Simulation summary

r2SCAN meta-GGA run on rhombohedral WCd2MgO6 (R3), +4.5% shear strain between [0001] and [11-20] finished: mean distance to the nearest neighbour = 1.986 Å, shortest distance from Mg to its first shell of neighbours = 2.021 Å
r2SCAN meta-GGA run on Ca3Ga2As4 (C2/c), on the lattice of Ca3Ga2P4 finished: mean distance to the nearest neighbour = 2.548 Å, mean distance from the As site to its 2 nearest neighbours = 2.433 Å
r2SCAN meta-GGA run on cubic BAs, +3.38% shear strain between [110] and [001] finished: mean distance to the nearest neighbour = 2.051 Å, shortest distance from As to its first shell of neighbours = 2.051 Å, longest distance from As to its first shell of neighbours = 2.096 Å
r2SCAN meta-GGA run on tetragonal Ga3PAs2 (I-4m2), +2.4% biaxial strain in the (001) plane, other dimensions held finished: mean distance to the nearest neighbour = 2.452 Å, shortest distance from Ga to its first shell of neighbours = 2.426 Å, longest distance from Ga to its first shell of neighbours = 2.479 Å